Task: estimate the r2SCAN ΔSCF result for the O-W pair (O_S–W_Mo) in 2H-MoS2 in P6_3/mmc (2H polytype, at the measured lattice, charge 0, atom: O with 1 W at 2.05 Å and 2 Mo at 2.08 Å, part of the defect) (remark: such values missed their lab check).
Answer: ΔE_B(O 1s) relative to O_S (q = 0) 0.12 eV, initial-state O 1s binding-energy shift with respect to the O_S defect with charge 0 0.05 eV and core-hole screening contribution to the O 1s binding-energy shift with respect to substitutional O_S with charge 0 0.07 eV